Simulation summary

Task: estimate the r2SCAN meta-GGA result for PtCoP3S (P2_1, monoclinic) (no spin).
Answer: D_calc 7.25 g/cm3 and cohesive energy Ec 4.55 eV per atom

Q: What does r2SCAN meta-GGA give for V2HfSrO8 (P-1, triclinic)?
A: The E_f is -3.0 eV per atom.

Q: What does r²SCAN+rVV10 give for GaLiGe2Si5As2 (P31m, trigonal)?
A: The bulk modulus B0 is 67 GPa.

Q: What does r²SCAN+rVV10 give for Ta2Nb4GaAl3 (Immm)?
A: The volume is 17 Å³/atom.

Task: estimate the r2SCAN meta-GGA result for Al2GaZn4Au3Li10As10 (C222, orthorhombic).
Answer: ion-clamped dielectric constant (r²SCAN) 12.68

Q: What does phonons at Γ and the response to a field (r²SCAN+rVV10) give for Pb3GeTe3S (R3m, rhombohedral) (temperature: 300, bands: hse06, carriers: holes, doping: 19)?
A: The static relative permittivity supplied to AMSET is 44.5 and the effective polar optical phonon energy is 15 meV.

Q: What does HSE06 hybrid DFT give for Ca4GeTe5 (R-3m, rhombohedral)?
A: The calculated energy band gap is 2.1 eV.

Task: estimate the HSE06+D3 result for CaSi2 (P63/mmc).
Answer: magnetic moment 0.0 μB/atom